DFT results

rhombohedral Pb<sub>3</sub>ZnSTe<sub>3</sub> (R3m)
functional: DFT-LDA
theoretical band gap: 0.71 eV

trigonal Hf<sub>2</sub>CN<sub>4</sub> (P-3m1), (0001) plane strained biaxially by +1%
functional: DFT-LDA
theoretical band gap: 2.45 eV

monoclinic SrN (C2/m), +4.5% [100]/[010] shear strain
functional: r2SCAN meta-GGA
theoretical band gap: 0.00 eV

rhombohedral PtWTe<sub>4</sub> (R-3m)
functional: DFT-LDA
theoretical band gap: 0.00 eV

orthorhombic Sc<sub>3</sub>Hf<sub>2</sub>TaIr<sub>6</sub> (Cmmm)
functional: r²SCAN+rVV10
theoretical band gap: 0.00 eV

B11 TiAu (P4/nmm), +1% biaxial strain in the (001) plane
functional: BEEF-vdW
theoretical band gap: 0.00 eV

triclinic ZrSnPt<sub>2</sub>Se<sub>8</sub> (P1), (001) plane strained biaxially by -1%
functional: rev-vdW-DF2
theoretical band gap: 0.27 eV

tetragonal Zr<sub>2</sub>MnZn (P4/mmm), at p = 5 GPa
functional: r2SCAN meta-GGA
theoretical band gap: 0.00 eV